compound	symmetry	system	method	remark	result
glassy Ga2O3	-	Ga atom (neighbours O at 1.88, 1.89, 1.95, 1.95 and 2.07 Å; nearest metal Ga at 2.84 Å; 4.44 Å from the defect) at an O vacancy holding one H (charge 0; as H on metal; the missing O was bonded to 3 Ga; nearest metals Ga at 1.9 Å, Ga at 2.0 Å, Ga at 3.0 Å, Ga at 3.0 Å and Ga at 3.0 Å)	r²SCAN	a learned potential made the glass; this form is never the stable one in HSE06	net s spin on the atom (in its PAW sphere) 0.005 electrons; net p spin on the atom (in its PAW sphere) 0.002 electrons; net d spin on the atom (in its PAW sphere) 0.001 electrons
HfO2	Pca21	Al on Hf's site next to interstitial H, charge -2, C1 symmetry, atom: the defect's H, with 3 Hf and 5 O as neighbours	r²SCAN	-	on-site force constant (stiffest axis, with all other atoms held) 8.97 eV/Å²; on-site force constant (middle axis, with all other atoms held) 5.00 eV/Å²; on-site force constant (softest axis, with all other atoms held) 4.38 eV/Å²; harmonic zero-point energy with H less that with D 68 meV
adsorbed layer of I atoms on Al-terminated Al3Ti(110)	-	cell cross-section 1.4 nm^2	RPBE//rev-vdW-DF2	not checked against measurements	mean formation energy per adsorbate (5.7 per nm², against I2(g)) -1.07 eV; mean formation energy per adsorbate (6.4 per nm², against I2(g)) -0.98 eV
InGaZnO4	P2/m	N on O's site next to Zn on Ga's site, Ga and Zn ordered in rows, charge +3, spin 1/2, on the O site with 1 Ga and 3 In at a mean 2.15 Å, about C1 symmetry, nucleus: In with 5 O at 2.05 to 2.27 Å and 1 N at 2.28 Å, 2.28 Å from the atom with the most spin	HSE	the isotropic part lacks core polarization	isotropic ¹¹⁵In hyperfine coupling a 56.1 MHz; axial ¹¹⁵In hyperfine coupling b (A∥ = a + 2b) 9.17 MHz
CH3C(CH2)N_ads → CH3C(CH)N_ads + H_ads on silicon-terminated Mo3Si(110)	-	-	optB88-vdW//rev-vdW-DF2	the same calculation in rev-vdW-DF2 missed its lab check	activation barrier from the adsorbed reactant 0.99 eV
aluminum–calcium neutral-atom pair in isolation	-	lowest electronic state found, relative to the separated-atom limit	scalar-relativistic ωB97M-V	not checked against measurements	interaction energy (1.6 Å apart) 9.419 eV; interaction energy (1.8 Å apart) 5.445 eV; interaction energy (2 Å apart) 2.992 eV; interaction energy (2.2 Å apart) 1.523 eV; interaction energy (2.4 Å apart) 0.721 eV; interaction energy (2.6 Å apart) 0.229 eV
gaseous LaI2(OH)	-	name: hydroxodiiodolanthanum	binary-encounter-Bethe (BEB) theory on Hartree-Fock orbitals with an ωB97M-V threshold	not checked against measurements; Hartree-Fock's electronic state may differ from DFT's	peak total electron-impact ionization cross section 17.5 Å²; electron energy at the peak of the ionization cross section 58 eV
H-covered (0001) surface of 4H-SiC	-	reaction NH3(g) + H* → NH2* + H2(g) (exchange with a surface group; the two bonds swap partners) at a surface Si atom, periodic surface cell, 0.98 nm²	r2SCAN+rVV10	-	length of the new N-Si bond in the product 1.71 Å
single Nb adatom on freestanding single-layer h-BN with an N-centred tetravacancy (central N and its three neighbours removed)	-	-	r2SCAN+rVV10	this method missed its lab check	binding energy (at its deepest site, against the free atom, positive if bound) 12.88 eV; energy relative to bulk Nb (at its deepest site) -6.12 eV; energy relative to an adatom on the pristine sheet (at its deepest site) -11.95 eV
monoclinic (P21/c) ZrO2 with La on 12.5% of the cation sites and compensating vacancies on 3.12% of the O sites, with the dopants filling adjacent cation planes in turn, normal to the polar phase's a axis	-	no external stress, supercell composition Zr28La4O62	r2SCAN+rVV10	-	mean static permittivity (at fixed strain) 21.6; lowest principal static permittivity (at fixed strain) 18.1; middle principal static permittivity (at fixed strain) 22.6; highest principal static permittivity (at fixed strain) 24.3
dissociation of adsorbed CHNH into adsorbed CH and NH on the Si-terminated TaSi2(10-12) surface	-	-	r2SCAN+rVV10//rev-vdW-DF2	not checked against measurements; the surface itself rearranges	reaction energy (each species adsorbed separately) -1.35 eV
adlayer of dmbd on Ru/Si-terminated CsCl-type RuSi(110)	-	1.7 nm² cell, dmbd: 2,3-dimethylbutadiene	rev-vdW-DF2	-	work function (2.4 per nm²) 3.72 eV; mean Bader charge per adsorbate (2.4 per nm²) -0.40 e
α-quartz SiO2	P3221	C on Si's site next to Ge on Si's site, charge +1, spin 1/2, about C1 symmetry, nucleus: Ge with 4 O at 1.71 to 1.82 Å, part of the defect, 4.14 Å from the atom with the most spin	DD-PBE0 on HSE06 geometries	-	quadrupole coupling eQVzz/h of ⁷³Ge -59.8 MHz; net spin on the atom (in its Voronoi cell) 0.000 electrons
aqueous cleavage of the Si-O bond of Si(OPO(OH)2)(OSiH3)2-OSiH3 (a cluster model of SiO2) by acid hydrolysis with H3O⁺	-	3 additional explicit water molecules, 1 M etchant, associative mechanism	ωB97M-V/C-PCM//B3LYP-D4	this method missed its lab check; the change with temperature is unreliable; probably too high, as the hydronium must stay beside the bond	log10 of the Eyring rate per bond in s⁻¹ (80 °C, 1 mol/L of etchant) 0.8; log10 of the Eyring rate per bond in s⁻¹ (160 °C, 1 mol/L of etchant) 0.8
clean W(110)	-	MoCl5 adsorbed on a full inhibitor layer of trimethylamine (bound by NMe3 → C3H8N* + ½ H2; 3.4 per nm²), less one molecule per cell,, simulation cell cross-section 1.48 nm²	r2SCAN+rVV10	not checked against measurements	molecular adsorption energy (negative if bound) -4.70 eV
N2H4(ads) → 2 NH2(ads) on Ru(10-11)	-	-	r2SCAN+rVV10//rev-vdW-DF2	the same calculation in rev-vdW-DF2 missed its lab check	activation barrier from the adsorbed reactant 0.44 eV; energy of the transition state relative to the gas-phase reactant -1.56 eV
anatase TiO2 with 1 Ca for Ti and 2 interstitial H in 8 formula units	-	lowest arrangement found, stress-free, space group P1, the ideal anatase cell's axes a ≤ b, single domain at 0 K and fixed strain	GGA-PBEsol	the same calculation in r2SCAN+rVV10 missed its lab check; the cell is polar, so this may be a frozen ferroelectric's response	mean static permittivity 35.6; static permittivity along a 37.4; static permittivity along b 46.1; static permittivity along c 23.3
trigonal Te	P3121	interstitial Mo	r2SCAN+rVV10 with HSE06 band edges	an unsure finite-size correction; a lower state may be missing; spin-orbit coupling matters here, and is left out; less sure for a partly filled d or f shell; a charge may not be stable; this method missed its lab check	transition level above valence band (+3/+2) 0.07 eV; transition level below conduction band (+3/+2) 0.55 eV; transition level above valence band (+2/+1) 0.27 eV; transition level below conduction band (+2/+1) 0.35 eV; transition level above valence band (+1/0) 0.36 eV; transition level below conduction band (+1/0) 0.25 eV
wurtzite aluminum nitride	#186	defect pair of a vacant Al site and H in an interstitial position, charge +1, spin 3/2, about Cs symmetry, nucleus: Al with 4 N at 1.87 to 1.88 Å, 1.88 Å from the atom with the most spin, mean of 2 alike, the lower in isotropic coupling's size of 2 such	r2SCAN on HSE06 geometries	a state with opposed spins is lower; the ground state is unsure	net spin on the atom (in its Voronoi cell) -0.002 electrons
amorphous In-Zn mixed oxide with a molar In-to-Zn ratio of 2:1	-	In atom (bonded to 5 O at 2.08 to 2.25 Å), quenched structure 2, no defects	HSE06 on r2SCAN geometries	such values missed their lab check, which had only other elements; a learned potential made the glass	quadrupole coupling C_Q of ¹¹⁵In 203 MHz
the first transition state in the aqueous cleavage of the Nb-O bond of NbO(OH)2-ONbO(OH)2 (a cluster model of Nb2O5) by HF with H3O⁺	-	3 further explicit waters, etchant at 1 mol/L, its parts already together, a path on which the metal first binds the new group; at this point: Nb-F forms and H transfer	ωB97M-V/SMD//B3LYP-D4	-	Nb-O Wiberg bond order (bond to the leaving group) 0.46; intrinsic atomic orbital charge on the central Nb 1.86 e; intrinsic atomic orbital charge on the leaving O -0.78 e; Nb-F Wiberg bond order (forming bond) 0.15
gas-phase dissociation LaCp → La + Cp	-	-	ωB97M-V//ωB97X-D3(BJ)	not checked against measurements; a ground state's spin is unsure; spin-contaminated; an atom's spin-orbit lowering may be too small	bond dissociation energy at 0 K 4.09 eV
cyclo[CH2CH2CH2CH2CH2]* → cyclo[CH2CH2CH2CH2CH]* + H* on Ni(111)	-	-	r2SCAN+rVV10//rev-vdW-DF2	not checked against measurements	reaction energy (each species adsorbed separately) 0.07 eV
O at the Σ13 (320) symmetric tilt grain boundary about [001] in fcc Cu	-	1 solute atom per 0.69 nm²	GGA-PBEsol	only its sign in r2SCAN was checked against measurements	Rice-Wang change in the work of separation per solute atom (negative if embrittling) (solute left where the cleavage finds it) -0.68 eV